Simulation summary

PET-MAD-S 1.6 (machine-learned potential) gives zirconium substituting for tantalum (ZrTa) (site 1 of 3) in TiTa3C3 (space group R3m) (site fraction 1/12) a substitution energy of -0.24 eV.
r2SCAN predicts that zinc substituting for indium (ZnIn) in KInTe2 (space group I4/mcm) (site fraction 1/8) (remark: doubtful: it includes the strain energy of another functional's geometry) has a substitution energy of 1.18 eV.
PBE gives zinc substituting for lithium (ZnLi) in rock-salt lithium chloride (space group Fm-3m) (site fraction 1/27) (remark: doubtful: it includes the strain energy of another functional's geometry) a substitution energy of 3.79 eV.
PBEsol gives carbon substituting for nitrogen (CN) (next to 4 Nb and 2 Ta) in TaNbN2 (space group Pmm2) (site fraction 1/16) a substitution energy of 1.94 eV.
RPBE predicts that indium substituting for silicon (InSi) (site 1 of 7) in GeSi7 (space group R3m) (site fraction 1/28) (remark: doubtful: it includes the strain energy of another functional's geometry) has a substitution energy of 1.18 eV.
MACE-MPA-0 (machine-learned potential) gives aluminum substituting for silicon (AlSi) (site 4 of 6) in Ge2Si3 (space group Cm) (site fraction 1/18) a substitution energy of 0.31 eV.
SCAN gives antimony substituting for manganese (SbMn) in manganese monosulfide (MnS) (space group R-3m) (site fraction 1/14) (remark: doubtful: it includes the strain energy of another functional's geometry) a substitution energy of 3.67 eV.
PBE+D3 gives cadmium substituting for aluminum (CdAl) (site 1 of 2) in Ga2AlSb3 (space group P3m1) (site fraction 1/6) (remark: doubtful: it includes the strain energy of another functional's geometry) a substitution energy of 0.73 eV.
PET-OMAD-S (machine-learned potential) gives titanium substituting for niobium (TiNb) (site 2 of 3) in TaNb3C3 (space group R3m) ((0001) biaxial strain ε∥ = +1.5% (ordered-cell indexing), 1 of 12 sublattice sites) a substitution energy of -0.36 eV.
MACE-MPA-0 (machine-learned potential) gives Fe substituting for Nb in NbMoSe3Te (space group P3m1) (1 in 4) (remark: doubtful: it includes the strain energy of another functional's geometry) a substitution energy of 1.66 eV.
PBE+D3 predicts that chlorine substituting for oxygen (ClO) (site 2 of 3) in theta-aluminium oxide (site fraction 1/18) (remark: doubtful: it includes the strain energy of another functional's geometry) has a substitution energy of 7.50 eV.
PET-OMat-S (machine-learned potential) gives nitrogen substituting for carbon (NC) (5-fold site) in hafnium monocarbide (HfC) (space group P63mc) (site fraction 1/16) (remark: doubtful: it relaxed to a cell whose proportions differ from the given one's by over 8%) a substitution energy of -2.68 eV.
LAK predicts that silver substituting for cadmium (AgCd) in CdAl2Te4 (space group I41/amd) (site fraction 1/4) (remark: doubtful: it includes the strain energy of another functional's geometry) has a substitution energy of 1.23 eV.
r2SCAN predicts that lanthanum substituting for yttrium (LaY) in YRu2Si2 (space group I4/mmm) (site fraction 1/5) has a substitution energy of 0.27 eV.
PBEsol predicts that sulfur substituting for nitrogen (SN) in rock-salt zirconium mononitride (space group Fm-3m) (site fraction 1/16) (remark: doubtful) has a substitution energy of 2.36 eV.
PBEsol gives oxygen substituting for nitrogen (ON) in ScGaN2 (space group R-3m) (site fraction 1/14) (remark: doubtful: it includes the strain energy of another functional's geometry) a substitution energy of -2.09 eV.
SCAN gives tantalum substituting for strontium (TaSr) in strontium digallide (SrGa2) (space group P6/mmm) (site fraction 1/8) (remark: doubtful: it includes the strain energy of another functional's geometry) a substitution energy of 4.31 eV.
PBEsol predicts that tantalum substituting for titanium (TaTi) in HfZrTi2Si8 (space group Cm) (site fraction 1/4) has a substitution energy of 0.85 eV.
PBE gives In substituting for Ge (site 1 of 2) in YGe2NbO8 (space group I-4) (1 in 4) (remark: doubtful: it includes the strain energy of another functional's geometry) a substitution energy of 1.28 eV.
PBEsol gives tin substituting for aluminum (SnAl) in zinc aluminate (ZnAl2O4) (space group I41/amd) (site fraction 1/8) (remark: doubtful) a substitution energy of 6.29 eV.
r2SCAN gives zirconium substituting for titanium (ZrTi) in Hf3TiN4 (space group Pm-3m) (site fraction 1/4) (remark: doubtful: it includes the strain energy of another functional's geometry) a substitution energy of -0.09 eV.
MACE-MPA-0 (machine-learned potential) gives indium substituting for silicon (InSi) (site 2 of 3) in wollastonite (monocalcium silicate) (space group P-1) (site fraction 1/6) a substitution energy of 6.71 eV.
PBEsol gives chlorine substituting for oxygen (ClO) (12-fold site) in lanthanum(III) oxide (La2O3) (space group C2/m) (1-in-15 doping, with -4.5% equibiaxial strain parallel to (11-20)) a substitution energy of 3.67 eV.
r2SCAN predicts that boron substituting for silicon (BSi) (next to 1 Ge and 3 Si) in GeSi3 (space group P2/m) (site fraction 1/24) has a substitution energy of 0.89 eV.
MACE-MPA-0+D3(BJ) (machine-learned potential) gives mercury substituting for indium (HgIn) (site 2 of 5) in In5AlP6 (space group Pm) (site fraction 1/10) a substitution energy of 0.83 eV.
PBE+D3 gives carbon substituting for nitrogen (CN) (next to 3 Ge and 1 Sn) in SnGe2N4 (space group Imma) (site fraction 1/16) a substitution energy of 2.92 eV.
PBE predicts that B substituting for Si in Zr3Si3N8 (space group R3) (1 in 6) has a substitution energy of 1.56 eV.
PBE gives tin substituting for antimony (SnSb) in Al4SbP3 (space group P-43m) (site fraction 1/4) (remark: doubtful: it includes the strain energy of another functional's geometry) a substitution energy of 1.77 eV.
r2SCAN+rVV10 predicts that lithium substituting for zinc (LiZn) (site 2 of 5) in MgZn5S3Te3 (space group Pm) (site fraction 1/10) (remark: doubtful: it includes the strain energy of another functional's geometry) has a substitution energy of -0.21 eV.
MACE-MPA-0 (machine-learned potential) gives lanthanum at a substitutional site (LaPa) in protactinium metal (Pa) (space group Fm-3m) (site fraction 1/27) a substitution energy of 0.89 eV.
SevenNet-l3i5+D3(BJ) (machine-learned potential) gives Bi substituting for Ge (site 2 of 2) in ZrGe3O8 (space group Immm) (1 in 6) a substitution energy of 2.87 eV.
PBE gives bismuth substituting for tin (BiSn) in cadmium metastannate (CdSnO3) (space group R32) (site fraction 1/6) (remark: doubtful: it includes the strain energy of another functional's geometry) a substitution energy of 2.06 eV.